formula & case & method & remark & isotropic ¹⁴N hfcc [MHz] & nitrogen-14 anisotropic hyperfine parameter (A∥ − a)/2 [MHz] \\
\hline
wurtzite aluminum nitride & yttrium–calcium complex (YAl–CaAl), charge +1, spin 1, about Cs symmetry, nucleus: N with 4 Al at 1.86 to 1.90 Å, 2.79 Å from the atom with the most spin, mean of 2 alike & r2SCAN on HSE06 geometries & in a test radical the isotropic part was over 25% off the all-electron value & 2.42 & 1.81 \\